First-principles data

When BiBrCaSe₂ (space group C2/m, #12) (+1.5% isotropic strain within the (001) plane) is calculated with r²SCAN, the longest Se–X distance (X = first-shell neighbor) is 3.202 Å and the ε_zz (z normal to the (001) plane) is -0.826 %.
We ran PBEsol on AgCuMgZn₆ (space group Cm, #8) (+0.75% isotropic strain within the (010) plane) and found that its average volume per atom is 14.5 Å³/atom.